1. α-AlF₃(011̄2) with an added AlF₃ monomer, ligand transfer F* + SiCl4 → Cl* + SiFCl3, which hands Cl to the added Al atom (originally bonded to 5 F; already with 2 Cl in place of as many F), 1.92 nm^2 surface supercell: r2SCAN+rVV10 (remark: this method missed its lab check on barriers; a higher saddle may lie on the way; other bonds change too; the barrier may be largely the molecule's release from another site; the product has a lower form) maximum energy climb along the path through desorption, from any state to a later one 1.33 eV
2. silicon (Si), substitutional C impurity paired with a substitutional S impurity, trigonal C_3v center, charge q = 0: PBEsol at r2SCAN's lattice average C–Si bond length (3 bonds of the defect C, 64-site supercell, single k-point) 1.875 Å, average S–Si bond length (3 bonds of the defect S, 64-site supercell, single k-point) 2.320 Å
3. hydroxylated monoclinic ZrO2(-111), with 4.5 bridging OH per nm², reaction O-H* + Ti(NMe2)4 → O-Ti(NMe2)3* + HNMe2 (first ligand exchange), 1.33 nm² cell: r2SCAN+rVV10 Bader partial charge of the reacting hydrogen atom at the transition state 0.56 e, Bader partial charge of the reacting titanium atom at the transition state 2.12 e, Bader partial charge of the reacting nitrogen atom at the transition state -1.18 e
4. niobium (Nb) (No. 229), F interstitial: PBEsol + defect scattering theory residual resistivity per atomic percent in the dilute limit 4.97 μΩ cm per at.%
5. CH₂C(CH)N* → CH₂CCH* + N* on the Al-terminated θ-CuAl₂(001) surface: RPBE//rev-vdW-DF2 (remark: not checked against measurements; the surface itself rearranges) ΔE of reaction with adsorbates at infinite separation -0.62 eV
6. polar dissociation of an isolated Si(SiCl₃)Cl₂ molecule to Si(SiCl₃)Cl⁺ and Cl⁻ by electron impact: r2SCAN-D4//ωB97X-D3(BJ) (remark: not checked against measurements) minimum energy thermochemically required for the reaction at 0 K 8.43 eV
7. gaseous (CF3)2CHOH⁺, doublet, cation of: hexafluoroisopropanol: ωB97X-D3(BJ) longest C-F bond 1.336 Å
8. the aqueous cleavage of the Si-Si bond of SiH2(SiH3)-SiH3 (a cluster model of silicon) by HO2⁻ (keeping its O-O bond), 3 further explicit waters, etchant at 1 mol/L, associative path: ωB97M-V/SMD//B3LYP-D4 (remark: this method missed its lab check; no saddle was found, so a constrained structure stands in for it) ΔG(TS2, Si–Si cleavage) vs. separated reactants at 25 °C 62.2 kJ/mol
9. dissociation of adsorbed SiH₂F into adsorbed SiH₂ and F on the Si/Ti-terminated Ti₅Si₃(0001) surface: optB88-vdW//rev-vdW-DF2 (remark: not checked against measurements; the program warned about an electronic state) ΔE of reaction with adsorbates at infinite separation -0.77 eV
10. ditantalum nitride (Ta₂N) (No. 162), Al diffusion via vacancies, at a Ta lattice site with a paired Ta vacancy, rich limits bounded by the pure elements or by spontaneously forming vacancies, no competing compounds included: RPBE on r2SCAN geometries (remark: the same calculation in r2SCAN missed its lab check; diffusion in real samples may be far faster) Q with thermal equilibrium vacancies (Ta-rich limit) 5.42 eV, Q with thermal equilibrium vacancies (N-rich limit) 4.25 eV
11. second transition state in the aqueous cleavage of the Si-N bond of SiH2(NH2)-NHSiH3 (a cluster model of hydrogen-rich nitride or polysilazane) by HF, 3 further explicit waters, etchant at 1 mol/L, associative path; at this point: Si-O forms and 2 H transfers: ωB97M-V/SMD//B3LYP-D4 Wiberg bond index of the Si–N bond to the leaving group 0.52, charge of the central Si in Knizia's intrinsic atomic orbital scheme 1.32 e, q_IAO(leaving N) -1.05 e, Wiberg bond index of the forming Si–O bond 0.32
12. short-circuited Pt/BaTiO₃/Pt heterostructure (tetragonal P4mm film, all layers (001)-oriented), 13 cation planes thick, ending in TiO2, fcc Pt strained to fit the film, abrupt single-domain model: PBEsol on r2SCAN+rVV10 geometries (remark: the same calculation in r2SCAN+rVV10 missed its lab check; carriers spilled into the film in r2SCAN+rVV10, so barriers and fields reflect a pinned band edge, not the interface; includes any change in the interface's bonding) ΔΦ_B for electrons (P away from electrode − P toward electrode) 0.47 eV
13. amorphous HfO2 with 6.7 OH per nm², surface O atom (bonded to Hf, and to Ta of the adsorbate; accepting an H bond from O; 0.1 Å below the adsorbate-free surface's top heavy atom) beside intact adsorbed TaCl5, coverage 0.84 per nm²: r2SCAN+rVV10 (remark: one small patch, and a learned potential made the glass; a bond of the surface opens) O–Hf bond length 2.09 Å, surface–adsorbate O–Ta bond length 1.89 Å, H-to-acceptor distance in the hydrogen bond received from oxygen 1.45 Å
14. bixbyite scandium oxide, Mg substituting for Sc paired with N substituting for O, charge +2, C1 symmetry, atom: the defect's Mg, with 5 O and 1 N as neighbours: r²SCAN largest eigenvalue of the on-site force-constant matrix (all other atoms held fixed) 16.2 eV/Å², self-force constant along the middle principal axis with the rest of the lattice frozen 11.4 eV/Å², on-site force constant along the softest direction (all other atoms fixed) 10.8 eV/Å²
15. the reaction CH2CHC* → CHCHC* + H* on Al-terminated γ-TiAl(110): rev-vdW-DF2 C–H distance in the transition state, breaking bond 1.44 Å, ν_imag of the transition state (magnitude, slab frozen) 747 1/cm, net Bader charge on the adsorbate in the activated complex -3.06 e, zero-point energy correction to the forward activation energy -0.17 eV
16. bare cubic TaN(100), distorted, Cl atom (bonded to Mo, and to Ta of the surface; one of 2 alike) of intact adsorbed MoO2Cl2, coverage 0.65 per nm²: RPBE ΔSCF on r2SCAN+rVV10 geometries (remark: not checked against measurements; the thin slab distorts; the surface is metastable, as it has a lower form; the slab is probably too thin, so it may be 0.4 eV off) Cl 2p3/2 binding energy shift relative to Cl bonded to Mo in gas-phase MoO₂Cl₂ (work function of the adsorbate-free surface added) -4.02 eV
17. surface reaction Nb(CH₃)* + H* → Nb* + CH₄* on the Si-terminated NbSi₂(101̄2) surface: rev-vdW-DF2 (remark: this method missed its lab check; the surface itself rearranges; the saddle is only one stage's, and another may be higher; DFT didn't follow the whole path) activation energy E_a (reference: reactants adsorbed separately) 0.83 eV
18. one Ne atom on free-standing graphene with a divacancy whose 4 rim atoms are replaced by O, at the equilibrium physisorption geometry: r2SCAN+rVV10 guest–midplane distance 2.36 Å, in-plane distance from the defect centre 0.06 Å, QTAIM charge of Ne -0.01 e, d_min(guest Ne–sheet O) 3.01 Å, d_min(guest Ne–sheet C) 3.44 Å, largest sheet-atom displacement 0.01 Å
19. isolated C⁰–Sn⁰ atom pair, lowest-lying state found, rV(r)/(Z_1Z_2) in atomic units: scalar-relativistic r2SCAN (remark: not checked against measurements) φ(r = 0.45 Å) 0.0899, φ(r = 0.5 Å) 0.0745, φ(r = 0.6 Å) 0.0503, φ(r = 0.7 Å) 0.0340, φ(r = 0.8 Å) 0.0233, φ(r = 0.9 Å) 0.0163
20. low-density amorphous InGaZnO₄ (4.75 g/cm³), Ga atom (bonded to 4 O at 1.81 to 1.89 Å), defect-free, melt-quenched sample 6: HSE06 on r2SCAN geometries (remark: such values missed their lab check; a learned potential made the glass) ⁷¹Ga C_Q -18.8 MHz
21. isolated H⁰–Cu⁰ atom pair, state: lowest found, energy reference: free atoms: scalar-relativistic ωB97M-V (remark: not checked against measurements) energy relative to the separated atoms at R = 0.25 Å 398.2 eV, energy relative to the separated atoms at R = 0.3 Å 254.9 eV, energy relative to the separated atoms at R = 0.35 Å 168.4 eV, energy relative to the separated atoms at R = 0.4 Å 114.4 eV, energy relative to the separated atoms at R = 0.45 Å 79.78 eV, energy relative to the separated atoms at R = 0.5 Å 56.82 eV
22. reaction AlH3(N(CH3)3)(g) → AlN(s) + 3 CH4(g): r2SCAN+rVV10//rev-vdW-DF2 (remark: this method missed its lab check, putting depositions too far uphill) ΔE_elec of reaction -5.29 eV, reaction free energy at 200 °C with each gas at 1 bar -6.39 eV, reaction free energy at 300 °C with each gas at 1 bar -6.63 eV, reaction free energy at 400 °C with each gas at 1 bar -6.86 eV
23. Sc₃TlB (No. 221), r2SCAN-relaxed structure: HSE ballistic conductance per unit area across the (001) plane 0.413 ×10¹⁵ S/m², ballistic conductance per unit area across the (110) plane 0.390 ×10¹⁵ S/m², ballistic conductance per unit area across the (111) plane 0.387 ×10¹⁵ S/m²
24. gaseous WSCl, name: chlorosulfidotungsten: r2SCAN-D4//ωB97X-D3(BJ) (remark: not checked against measurements; a ground state's spin is unsure) adiabatic electron affinity EA_ad 1.68 eV, VDE (anion) 1.76 eV